Simulation summary

CoCp2 adsorbed on bare Ir(111), molecularly adsorbed at 0.98 per nm² by vdW-DF2 (remark: partly dissociated, with a bond stretched by over 18%) => shortest bond length between an Co atom of the adsorbate and an Ir atom of the surface 2.41 Å